GGA-PBEsol run on Y3Cu3PdGa4 (Imm2) finished: ΔHf = -0.57 eV per atom
PET-OMAD-S (machine-learned potential) run on P2S3 (Pnma) (remark: doubtful: it includes the strain energy of another functional's geometry) finished: ΔHf = -0.10 eV per atom; vs observed: P2S3 (phase not stated): formation enthalpy -19.2 kcal/mol (298 K)
GGA-PBEsol run on Mg2MnSe3 (Imm2) (remark: not the ground state) finished: ΔHf = -0.89 eV per atom
GGA-PBEsol run on Ir3RhSn2 (Pmn21) finished: ΔHf = -0.07 eV per atom